formula & space group & system & theory & remark & result \\
\hline
NaInGe & F-43m & neutral In vacancy, 24-atom cell, from the pure elements & HSE06 & doubtful: it includes the strain energy of another functional's geometry & formation enthalpy 2.57 eV \\
monoclinic TaSn4S5Se5 & #8 & - & r2SCAN+rVV10 & - & density of states N(E) averaged over approximately EF ± 0.4 eV 0.128 states/eV per atom \\
monoclinic GaAl4InP3Sb3 & #6 & - & r²SCAN & - & ΔEf -0.40 eV/atom \\
monoclinic ordered Cd0.125Zn0.875Se0.125Te0.875 & #6 & neutral hydrogen interstitial defect, 32 atoms per supercell & r²SCAN & - & maximum atomic displacement in the host lattice 0.445 Å \\
tetragonal Na4UO5 & #87 & vanadium-on-uranium substitution, sublattice concentration 1/4 & LDA+U & - & total spin magnetic moment of the cell 0.999 μ_B; max. atomic spin moment ms 0.224 μ_B \\
wolframite-type ScNbO4 & - & rhenium-on-niobium substitution, 25% Re doping & r2SCAN+D3(BJ)-ATM & - & total spin magnetic moment of the cell 2 μ_B; max. atomic spin moment ms 1.014 μ_B \\
hexagonal TaVB4 & #191 & - & PET-OMat-S (machine-learned potential) & - & V/N 8.5 Å³/atom \\
orthorhombic Ge5Si4C & #44 & neutral silicon on the germanium site (site 2 of 5), 50-atom cell, chemical potentials of the pure elements & LDA & doubtful: it includes the strain energy of another functional's geometry & formation enthalpy 0.01 eV \\
orthorhombic Cu2InSn & #26 & - & r²SCAN & - & incompressibility 84 GPa \\
TaPt7 & C2/m & - & TM & - & density of states N(E) averaged over approximately EF ± 0.4 eV 0.788 states/eV per atom \\
TlSe-type In0.5Ga0.5Se & #140 & (100)-oriented surface, 4.1 Å thick & LDA & - & E_surf 0.40 J/m^2 \\
tetragonal Ca5Ag & #123 & (110)-oriented surface, 10.6 Å thick & HSE06 & - & calculated Eg 0.00 eV \\
monoclinic Hf4SnSe9Te & #8 & neutral tin on the hafnium site (site 1 of 4), 30-atom cell, chemical potentials of the pure elements & optB88-vdW & doubtful: it includes the strain energy of another functional's geometry & formation enthalpy 3.44 eV \\
tetragonal TiPtAu & #129 & (100)-oriented surface, 10.1 Å thick & HSE06 & doubtful: it includes the strain energy of another functional's geometry & E_surf 2.26 J/m^2 \\
tetragonal WRu4 & #87 & - & PET-OMat-S (machine-learned potential) & - & ΔEf 0.06 eV/atom \\
rhombohedral MnFe2Ni2 & #166 & (0001)-oriented surface, 4.0 Å thick & LDA & - & work function 4.19 eV \\
tetragonal Nb5VNi2 & #115 & - & HSE06 & - & V/N 15.5 Å³/atom \\
orthorhombic InAlBP3 & #31 & - & GGA-PBEsol & - & isotropic aggregate VP 6.610 km s⁻¹; S-wave velocity of the polycrystalline material 3.771 km s⁻¹; θD^el 472.5 K \\
MgCrO3 & R-3 & - & GGA-PBEsol & - & density of states N(E) averaged over approximately EF ± 0.4 eV 0.502 states/eV per atom; spin polarization near the Fermi level 100 %; max. atomic spin moment ms 1.752 μ_B \\
hexagonal Hf4ZnInC2 & #187 & germanium-on-indium substitution, sublattice concentration 1/4 & r²SCAN & - & a 3.284 Å; unit-cell parameter c 14.33 Å; average of the 12 shortest interatomic distances from the doping site 3.167 Å; per-atom volume change ΔV/V0 -1.272 % \\
BaSrTiRuO6 & F-43m & - & r²SCAN & doubtful: two programs disagree under PBEsol & density of states N(E) averaged over approximately EF ± 0.4 eV 0.214 states/eV per atom; mixing enthalpy with respect to Fm-3m Sr2TiRuO6 and Fm-3m Ba2TiRuO6 6.844 meV per atom \\
tetragonal NaMg2AlSe4 & #121 & (100)-oriented surface, 12.6 Å thick & r²SCAN & - & E_surf 0.66 J/m^2 \\
Pt9Sn2Sb & P4/mmm & Al substituting for Pt (site 2 of 4), 1 in 18 & GGA-PBEsol & - & substitution energy E_sub -0.70 eV \\
orthorhombic Al5Sb3Te3 & #25 & neutral antimony vacancy (site 2 of 2), 44 atoms per supercell & PBEsol+D3(BJ) & - & calculated HOMO-LUMO energy gap ΔEHL 0.149 eV \\